Q: What does r2SCAN give for Al9La5 (space group R-3m, #166)?
A: The formation energy is -0.51 eV atom⁻¹.